formula	space group	case	theory	DOS within ~0.4 eV of E_F [states/eV per atom]
Rh6CoNiAl8	I4/mmm	-1.5% biaxial strain in the (001) plane	AM05	0.369
Mg4Zr4NiPd7	Cm	-	DFT (PBEsol)	0.636
In5AlP2As4	P4mm	-2% uniaxial strain along [110]	HSE06 hybrid DFT	0.342
MgZrGa6	C2/m	C2/m order	r2SCAN+D3(BJ)-ATM	0.357